Calculations on Bi substituting for Mo (next to 6 S) in TiMoS3Te [P3m1] (1 in 6) with rev-vdW-DF2 yield a mean density of states in a window of roughly ±0.4 eV centred on EF of 0.516 states/eV per atom.
With HSE06, we obtain for the (11-20) surface of SrAlSiH [P3m1] (4.2 Å film) a calculated Eg (direct) of 1.567 eV.
Calculations on Hf₂S₂SeTe [Imm2] with PBEsol yield a mean density of states in a window of roughly ±0.4 eV centred on EF of 0.150 states/eV per atom.
Calculations on Ca₃N₈SrZr₄ [C2/m] with HSE03+SOC yield a volume per atom of 13.4 Å³/atom.
With SevenNet-0 (machine-learned potential), we obtain for ordered PuAs₀.₂₅P₀.₇₅ [Pm3̄m] a volume per atom of 23.5 Å³/atom.
Calculations on ordered InP₀.₄As₀.₆ [C2] with r2SCAN+SOC (remark: doubtful: it includes the strain energy of another functional's geometry) yield a ΔHf of -0.39 eV atom⁻¹.
With PBEsol, we obtain for AgIn₁₂Mg₃ [P4/mmm] a ΔHf of -0.04 eV atom⁻¹.
Calculations on a neutral Te vacancy (site 2 of 4) in Cd6HgS3Te4 [R3m] (42-atom cell) with r²SCAN yield a calculated widest DOS gap near the Fermi level EF of 0.371 eV and a calculated E_LUMO − E_HOMO of 0.371 eV.
With r²SCAN, we obtain for Ag₃PSe₄ [I4̄2m] an onset of the high-absorption region (α ≥ 10/μm) of 1.641 eV, a reflectance at 589 nm of 25.37 %, a refractive index at 589 nm of 2.738, an extinction coefficient at 589 nm of 0.837, a refractive index at 193 nm of 1.954 and an extinction coefficient at 193 nm of 1.500.
Calculations on the (110) surface of Sc2IrAg [Fm-3m] (6.9 Å film) with HSE12s+SOC (remark: doubtful: it includes the strain energy of another functional's geometry) yield a surface formation energy of 1.45 J/m2.
With r²SCAN, we obtain for AuCu [R3̄m] a ΔHf of 0.02 eV atom⁻¹. Experimentally, AuCu (AuCu I, P4/mmm) has a formation enthalpy of -17.9 kJ/mol, or -0.0929 eV/atom (298 K).
With rev-vdW-DF2, we obtain for a sheet of HgSe [Pnma] (2 layers) a conduction band minimum below the vacuum level of 4.50 eV.
Calculations on the (100) surface of As₃Ga₂In [C2] (6.1 Å thick film) with HSE06 yield an ionization potential (IP) of 5.28 eV.
With LDA, we obtain for a P substitutional on S in a sheet of CoSTe (sublattice concentration 1/12) a calculated E_LUMO − E_HOMO of 0.000 eV.
With HSE06, we obtain for the (112̄0) surface of Pd₂Pt₃Zn₄ [P3̄m1] (4.3 Å thick film) a calculated energy gap of 0.00 eV.
Calculations on a slab cut parallel to the (101̄1) plane of Co₅Te₆ (slab thickness of about 11 Å) with HSE06 yield a calculated energy gap of 0.00 eV.
With r²SCAN, we obtain for the (10-10) surface of SrZn2 [P63/mmc] (10.0 Å film) a mean distance to the closest neighbouring atom of 2.800 Å, a height difference between the highest and lowest nuclei in the film of 8.690 Å and a minimum distance between any two atoms of 2.523 Å.
Calculations on a Hf substitutional on Zr in BI₁₂Zr₆ [R3̄] (sublattice concentration 1/12) with HSE06 (remark: doubtful: the average over energy may be far from the value at the Fermi level itself, and can even change the other way) yield a mean density of states in a window of roughly ±0.4 eV centred on EF of 0.149 states/eV per atom.
With r²SCAN, we obtain for Ag substituting for Pd (next to 8 Pd and 4 Ti) in ScTiPd6 [P4/mmm] (1 in 24) a cell parameter a of 3.951 Å, a c lattice constant of 7.826 Å, a mean dopant-site bond length (CN = 12) of 2.778 Å and a change in average atomic volume of 0.450 %.
With HSE06, we obtain for a neutral Ga-site vacancy in GaNV₃ [Cmcm] (30-atom simulation cell) a mean density of states in a window of roughly ±0.4 eV centred on EF of 0.505 states/eV per atom.
Calculations on an Au substitutional on Rh (4-fold site) in La₂P₄PtRh₃ [C222] (sublattice concentration 1/9) with vdW-DF3-opt2 yield a mean density of states in a window of roughly ±0.4 eV centred on EF of 0.424 states/eV per atom.
Calculations on Ga₂Ti₂Y [I4/mmm] with PET-OMat-S (machine-learned potential) yield a bulk modulus B0 of 80 GPa.
With HSE06, we obtain for V substituting for Sn in a sheet of HfSnPtSe6 (1 in 4) (remark: doubtful) a work function φ of 6.22 eV.
With vdW-DF-cx, we obtain for LaMg₆Y [P4/mmm] (remark: doubtful: it includes the strain energy of another functional's geometry) a ΔHf of -0.10 eV atom⁻¹.
Calculations on a S substitutional on P (9-fold site) in Co₆MgP₄ [P6̄m2] (sublattice concentration 1/12) with PBEsol yield a mean density of states in a window of roughly ±0.4 eV centred on EF of 0.574 states/eV per atom.
With r²SCAN, we obtain for the (112̄0) surface of Cu₂Ga₂MgSc [P3̄m1] (10.6 Å thick film) a mean distance to the closest neighbouring atom of 2.567 Å, a height difference between the highest and lowest nuclei in the film of 8.626 Å and a minimum distance between any two atoms of 2.439 Å.
Calculations on a slab cut parallel to the (100) plane of Al₂OY₄ (ca. 11 Å thick, in the ordered crystal's own setting, outermost Y sites occupied by Sc) with r²SCAN yield a work function φ of 3.12 eV.
Calculations on a neutral Zn-site vacancy in ordered ZnS₀.₂₅Se₀.₇₅ [P4̄3m] (32-atom supercell, elemental reference states) with PBEsol yield a formation enthalpy of 3.35 eV.
With WC, we obtain for AlBiNbO₈Ta [P2] a volume per atom of 11.9 Å³/atom.
Calculations on the (001) surface of NbNi4 [Imma] (12.2 Å film) with r2SCAN+rVV10 yield a surface formation energy of 2.80 J/m2.
With r²SCAN, we obtain for the (110) surface of Nb2WMo [Fm-3m] (6.8 Å film) a work function φ of 4.67 eV.
Calculations on neutral In on the Te site (next to 1 Ga and 5 In) in ordered In₀.₆₂₅Ga₀.₃₇₅Te [I4/mmm] (32-atom supercell, elemental reference states) with LDA (remark: doubtful: it includes the strain energy of another functional's geometry) yield a formation enthalpy of 0.99 eV.